| Formula | Symmetry | Method | Result | measured |
|---|---|---|---|---|
| AuInTe2 | I-42d | r2SCAN+rVV10 | ρ_calc 7.18 g/cm^3; energy above the convex hull of competing phases 41 meV/atom; cohesive energy 3.11 eV atom⁻¹; electronic DOS g(EF) 0.00 per eV per atom | - |
| calcium aluminum arsenide (Ca3AlAs3) | Pnma | r2SCAN meta-GGA | net spin moment 0.00 μB per atom | - |
| lanthanum niobium germanide (LaNbGe3) | P63/mmc | r2SCAN meta-GGA | formation energy -0.68 eV atom⁻¹ | - |
| hematite (iron sesquioxide) | - | r2SCAN+U+rVV10 | maximum on-site magnetic moment 3.88 Bohr magnetons; magnetization 0.00 T; energy advantage of parallel spin alignment over the best alternative arrangement -259.8 meV per magnetic atom | ordered moment = 5 μB (α, corundum, for Fe, approximate, neutron diffraction), saturation magnetisation = 0.00276 T (hematite (α), weak moment from spin canting) |